Computed values

HSEsol+SOC run on BaRuP (space group P4/nmm), (100) surface, 4.0 Å film (remark: doubtful: it includes the strain energy of another functional's geometry) finished: surface energy per unit area = 1.1 J/m2
PET-OMat-S (machine-learned potential) run on HfEuS₃ (001) surface (space group Pnma, orthorhombic), thickness t = 12.9 Å finished: surface energy per unit area = 0.6 J/m2
PET-OMAD-S+D3(BJ) (machine-learned potential) run on B₅P₂AsSb₂ (010) surface (space group Imm2, orthorhombic), thickness t = 6.8 Å finished: surface energy per unit area = 1.9 J/m2
DFT-LDA run on CoBa₂N₂ (001) surface (space group I4/mmm, tetragonal), thickness t = 19.0 Å finished: surface energy per unit area = 0.5 J/m2
HSE run on strontium nitride fluoride (001) surface (space group Fd3̄m, cubic), thickness t = 5.3 Å finished: surface energy per unit area = 0.5 J/m2
r²SCAN run on SnIrSe (110) surface (space group P2₁/c, monoclinic), thickness t = 8.6 Å finished: surface energy per unit area = 1.3 J/m2
r²SCAN run on ZnCaP (110) surface (space group C2/m, monoclinic), thickness t = 7.4 Å finished: surface energy per unit area = 1.1 J/m2
r2SCAN+SOC run on Pt₆Rh₂Ru (100) surface (space group C2/m, monoclinic), thickness t = 8.2 Å finished: surface energy per unit area = 2.3 J/m2